perovskite-type CaZrO3, (001)-oriented film under +3% biaxial strain, space group Cc; r²SCAN+rVV10 (remark: not checked against measurements); mean bond length of Ca 2.413 Å; shortest bond of Ca 2.343 Å; effective coordination number of Ca 5.9; largest displacement of Ca from its ideal site 0.56 Å; mean bond length of Zr 2.107 Å; shortest bond of Zr 2.049 Å